DFT results

Calculations on the (10-10) face of Zr6RuIn [R-3, no. 148] (4.7 Å slab) with GAM (remark: doubtful: it includes the strain energy of another functional's geometry) yield a surface energy per unit area of 1.8 J/m2. With GGA-PBEsol, we obtain for the (1 0 0) face of SrScHfPt2 [I-4m2, no. 119] (6.8 Å slab) a surface energy per unit area of 1.4 J/m2. With HSE, we obtain for the (0 0 1) face of CaMg4Ag2 [P42/mnm, no. 136] (11.3 Å slab) (remark: doubtful: it includes the strain energy of another functional's geometry) a surface energy per unit area of 0.8 J/m2. With DFT-LDA, we obtain for the (0 1 0) face of indium monobismuthide (InBi) [Pmmn, no. 59] (14.1 Å slab) (remark: doubtful: it includes the strain energy of another functional's geometry) a surface energy per unit area of 0.6 J/m2. With r²SCAN, we obtain for the (0 0 1) face of Ti5NbAl6 [Immm, no. 71] (17.8 Å slab) a surface energy per unit area of 1.8 J/m2. With r²SCAN, we obtain for the (0 1 0) face of SrLaCuTe3 [P21/m, no. 11] (6.6 Å slab) a surface energy per unit area of 0.6 J/m2. Calculations on the (1 0 0) face of rubidium copper trichloride (RbCuCl3) [I4/mmm, no. 139] (13.6 Å slab) with r2SCAN+SOC (remark: doubtful: it includes the strain energy of another functional's geometry) yield a surface energy per unit area of 0.2 J/m2. With r²SCAN, we obtain for the (110) surface of Pd3Ni2 [C2/c] (8.2 Å film) a surface energy per unit area of 1.8 J/m2. With r²SCAN, we obtain for the (1 1 0) face of Mo2AsS2 [P21/m, no. 11] (11.2 Å slab) (remark: doubtful: the cell's symmetry or starting geometry may have kept it from a lower structure) a surface energy per unit area of 1.7 J/m2. Calculations on the (11-20) surface of HfTiNi2Si2 [R3m] (6.0 Å film) with DFT-LDA (remark: doubtful: it includes the strain energy of another functional's geometry) yield a surface energy per unit area of 2.7 J/m2. With PET-MAD-S 1.6 (machine-learned potential), we obtain for the (1 1 0) face of Mo4Rh5Zn [P4/mmm, no. 123] (7.7 Å slab) a surface energy per unit area of 2.8 J/m2. With HSE, we obtain for the (1 0 0) face of ordered GaAs0.4Sb0.6 [I-4m2, no. 119] (6.3 Å slab) a surface energy per unit area of 0.6 J/m2. Calculations on the (0 1 0) face of WGeAs [C2/m, no. 12] (9.8 Å slab) with DFT-LDA (remark: doubtful: it includes the strain energy of another functional's geometry) yield a surface energy per unit area of 2.0 J/m2. Calculations on the (0 0 1) face of MgTi4O8 [F-43m, no. 216] (8.4 Å slab) with HSE (remark: doubtful: it includes the strain energy of another functional's geometry) yield a surface energy per unit area of 0.7 J/m2. Calculations on the (11-20) face of HgIn4As4Se [R3m, no. 160] (8.6 Å slab) with GGA-PBEsol yield a surface energy per unit area of 0.5 J/m2. Calculations on the (0 1 0) face of Y5TeSe5 [C2/m, no. 12] (8.6 Å slab) with r2SCAN+SOC (remark: doubtful: it includes the strain energy of another functional's geometry) yield a surface energy per unit area of 0.4 J/m2.